| formula | space group | case | method | remark | nuclear quadrupole coupling e²qQ/h of ⁵³Cr [MHz] |
|---|---|---|---|---|---|
| BN | F4̄3m, #216 | chromium incorporated on the boron sublattice (Cr_B), charge +1, spin 1, about Td symmetry, nucleus: Cr with 4 N at 1.77 Å, part of the defect and with the most spin | PBEsol on HSE06 geometries | not checked against measurements | 0.00 |